DFT results

When Li₃Zn₂SbO₆ (C2/m) is calculated with HSE06, the calculated least direct gap is 4.71 eV. We ran VASP (PBEsol with hybrid band edges) on a sample of CdTe grown at 1000 °C (anion share 0.3) with 10^19.2 As and 10^17 Cl dopant atoms per cubic centimeter and found that its log10 of the holes per cm³ is 18.23, its acceptor level is 0.0729 eV, its log10 of the solubility per cm³ is 19.14 and its supersaturation is 0.0269 eV. We ran HSE (33% exact exchange) defect energies in mass action on a crystal of GaP grown at anion share 0.45 and a temperature of 750 °C, with beryllium doping of 10^17.3 per cm³ and found that its log10 of the holes per cm³ is 17.26 and its supersaturation is -0.611 eV. When HfO2: monoclinic HfO2 with 4 O added, structure a5d235 is calculated with r²SCAN, the energy from the start is -0.53 eV. We ran r²SCAN on Si: the Si(001) surface with 1 B and 2 Si added, structure a95fce and found that its energy from the start is -2.95 eV. When LuRhIn (Pnma) is calculated with r²SCAN, the density is 10.73 g/cm³, the energy above competing phases is 7 meV/atom, the cohesive energy is 4.87 eV/atom and the states at Fermi level is 0.43 per eV per atom. When LaH₂ (P6₃mc) is calculated with r2SCAN+rVV10, the largest atomic moment is 0.14 μB, the magnetisation is 0.19 T, the size of the spin polarisation at Fermi level is 17 % and the lead of parallel spins over the best other order is 42.9 meV per magnetic atom. When Pb₂(BF₄)F₃ (Cm) is calculated with r2SCAN+rVV10, the density is 6.35 g/cm³, the energy above competing phases is 13 meV/atom and the cohesive energy is 4.68 eV/atom. When a homoepitaxial Al(100) film grown at 190 K and 0.5 ML/s is calculated with VASP (PBE), the terrace barrier is 0.265 eV, the descent barrier is 0.308 eV, the log10 of the islands per cm² is 12.50, the seed left bare at 1 ML is 14.8 % and the atoms swapped into the seed is 0.0 %. When Sc6TeO12 (R-3) is calculated with HSE06, the calculated least direct gap is 5.41 eV. We ran r²SCAN on CuAl₇As₈ (F4̄3m) and found that its formation energy is -0.5 eV/atom. We ran VASP (PBEsol with hybrid band edges) on a crystal of SnSe grown at anion share 1 and a temperature of 570 °C, with sodium doping of 10^19.08 per cm³ (remark: in holes, at the solubility limit) and found that its log10 of the doping limit per cm³ is 20.21. We ran GGA-PBE on La₂As (112) (I4/mmm) and found that its surface energy is 0.7 J/m2. When spinel Y₂CdTe₄ is calculated with HSE06, the calculated band gap is 0.7 eV. We ran HSE06 with charged-cell correction on 4H-SiC, doped with 10^20.7 cm⁻³ Al, grown at 2200 °C with anion share 1 and found that its acceptor level is 0.213 eV. We ran r2SCAN+rVV10 on ThTeBr₂ (Cmc2₁) and found that its formation energy is -1.7 eV/atom. When InOCl (Pmmn) is calculated with vdW-DF-cx, the formation energy is -1.5 eV/atom. When the Sn dopant in Al₂₂Ga₂₆N₄₈ under an applied strain of −2% is calculated with VASP (PBEsol, Makov-Payne), the (+/−) depth is -0.208 eV, the correlation energy U is 0.500 eV and the optical ionisation energy is 1.06 eV. When interstitial H in DyFe2Si2 (I4/mmm) is calculated with r²SCAN (remark: 4f moments left out), the binding energy of one added H atom is -0.45 eV, the volume that one added H atom takes up is 1.9 Å³ and the change of the cell's net moment with one H atom added is -0.03 μB. We ran r²SCAN on TiNbPt₆ (P6̄m2) (no spin) and found that its volume is 15 Å³/atom. Experimentally, CdIn2Se4 (I-4) has a density of 5.54 g/cm³ (β). We ran r2SCAN+rVV10 on defect chalcopyrite CdIn₂Se₄ (I4̄) and found that its density is 5.46 g/cm³, its energy above competing phases is -25 meV/atom and its cohesive energy is 3.20 eV/atom. We ran HSE (32% exact exchange) with Kumagai-Oba charge correction on Sn in Al28Ga20N48 at +2% strain and found that its (+/−) depth is 0.214 eV, its correlation energy U is -0.195 eV and its optical ionisation energy is 1.66 eV. When PbThI₆ (R3̄) is calculated with r2SCAN+rVV10, the volume is 44 Å³/atom. When EuSiF6 (R-3m) is calculated with r²SCAN (remark: the magnetic order is undecided), the largest atomic moment is 6.86 μB, the magnetisation is 0.87 T and the lead of parallel spins over the best other order is 0.0 meV per magnetic atom.